{"formula": "AuW₅", "sg": "Cmmm", "xc": "EAM (force field)", "lowest zone-center optical phonon frequency (negative if imaginary) [cm⁻¹]": 72.48}
{"formula": "Sr2OPo", "sg": "P4/nmm", "case": "+1.5% shear strain between [001] and [110]", "xc": "GGA-PBEsol", "lowest zone-center optical phonon frequency (negative if imaginary) [cm⁻¹]": 38.95, "one-third of the trace of the high-frequency dielectric tensor": 6.082, "n_∞ (orientational average)": 2.466}
{"formula": "KMgVO4", "sg": "Cmcm", "xc": "PET-OMAD-S (machine-learned potential)", "lowest zone-center optical phonon frequency (negative if imaginary) [cm⁻¹]": -93.46}
{"formula": "SiSn", "sg": "P6₃mc", "case": "-1.5% equibiaxial strain in (0001)", "xc": "MACE-MPA-0 (machine-learned potential)", "lowest zone-center optical phonon frequency (negative if imaginary) [cm⁻¹]": 34.42}
{"formula": "Rb2AgF5", "sg": "P4/mmm", "xc": "SevenNet-l3i5 (machine-learned potential)", "lowest zone-center optical phonon frequency (negative if imaginary) [cm⁻¹]": 40.30}
{"formula": "indium(I) sulfide (In₂S)", "sg": "Cmcm", "case": "-4.5% biaxial (001) strain at constant perpendicular cell length", "xc": "r²SCAN", "lowest zone-center optical phonon frequency (negative if imaginary) [cm⁻¹]": -51.56}
{"formula": "AgPdRhTa", "sg": "Pmmm", "xc": "optPBE-vdW", "lowest zone-center optical phonon frequency (negative if imaginary) [cm⁻¹]": 78.91}
{"formula": "HgCd₃S₂Te₂", "sg": "P3m1", "case": "+1% [0001] uniaxial strain", "xc": "GGA-PBEsol", "lowest zone-center optical phonon frequency (negative if imaginary) [cm⁻¹]": 19.39}
{"formula": "Cd₈S₆SeTe", "sg": "R3m", "case": "-1% [0001] uniaxial strain", "xc": "GGA-PBEsol", "lowest zone-center optical phonon frequency (negative if imaginary) [cm⁻¹]": 16.71}
{"formula": "AlScYN₃", "sg": "P3m1", "case": "-0.8% [11̄00] uniaxial strain", "xc": "r²SCAN", "lowest zone-center optical phonon frequency (negative if imaginary) [cm⁻¹]": 145.2, "κ_l,avg (300 K) [W/mK]": 7.008, "κ_L (⊥ c, 300 K) [W/mK]": 7.093, "lattice thermal conductivity κ_L along c at 300 K [W/mK]": 6.837, "isotopically pure lattice thermal conductivity κ_pure at 300 K, averaged over x, y and z [W/mK]": 7.008}
{"formula": "Cd2HgSe3", "sg": "Cc", "case": "-1.5% biaxial strain in the (001) plane", "xc": "Stillinger-Weber (force field)", "lowest zone-center optical phonon frequency (negative if imaginary) [cm⁻¹]": 60.48}
{"formula": "SnSi₃Ge₄", "sg": "P3m1", "case": "under an applied pressure of 1 GPa", "xc": "CHGNet 0.3.0 (machine-learned potential)", "lowest zone-center optical phonon frequency (negative if imaginary) [cm⁻¹]": 30.84}
{"formula": "Pt₂SnS₄Se₂", "sg": "P3m1", "case": "+1.5% [11̄00] uniaxial strain", "xc": "r²SCAN+D3(BJ)", "lowest zone-center optical phonon frequency (negative if imaginary) [cm⁻¹]": 23.90}
{"formula": "1T-HfSe2", "sg": "P-3m1", "xc": "PET-MAD-S 1.6+D3(BJ) (machine-learned potential)", "lowest zone-center optical phonon frequency (negative if imaginary) [cm⁻¹]": 111.5}
{"formula": "PtPdSr₂Ge₆", "sg": "Amm2", "xc": "r²SCAN", "lowest zone-center optical phonon frequency (negative if imaginary) [cm⁻¹]": 80.82}
{"formula": "Pd₃NiRu₄P₄", "sg": "P4̄3m", "xc": "GGA-PBEsol", "lowest zone-center optical phonon frequency (negative if imaginary) [cm⁻¹]": 92.93}
{"formula": "TiIrRhIn", "sg": "I-4m2", "xc": "r²SCAN", "lowest zone-center optical phonon frequency (negative if imaginary) [cm⁻¹]": 137.3}
{"formula": "barium metavanadate (BaV₂O₆)", "sg": "C2/m", "xc": "GGA-PBEsol", "lowest zone-center optical phonon frequency (negative if imaginary) [cm⁻¹]": 63.53}
{"formula": "SnPd₅", "sg": "C2/m", "case": "+1.5% equibiaxial strain in (010)", "xc": "GGA-PBEsol", "lowest zone-center optical phonon frequency (negative if imaginary) [cm⁻¹]": 105.5}
{"formula": "SrNiAuCd", "sg": "R3m", "case": "+3% biaxial strain in the (11-20) plane", "xc": "r²SCAN", "lowest zone-center optical phonon frequency (negative if imaginary) [cm⁻¹]": 65.77}
{"formula": "OsRbCsO₂F₄", "sg": "Cm", "case": "-3% equibiaxial strain in (001)", "xc": "GGA-PBEsol", "lowest zone-center optical phonon frequency (negative if imaginary) [cm⁻¹]": 50.16}
{"formula": "AlGaCu", "sg": "F4̄3m", "xc": "HISS", "lowest zone-center optical phonon frequency (negative if imaginary) [cm⁻¹]": 188.5}
{"formula": "InKMg₂S₄", "sg": "I4̄2m", "xc": "r²SCAN", "lowest zone-center optical phonon frequency (negative if imaginary) [cm⁻¹]": 87.39, "one-third of the trace of the high-frequency dielectric tensor": 4.130, "n_∞ (orientational average)": 2.032, "birefringence Δn (n_e − n_o)": -0.027}
{"formula": "AlNi2", "sg": "I4/mmm", "xc": "HSE", "lowest zone-center optical phonon frequency (negative if imaginary) [cm⁻¹]": 195.4}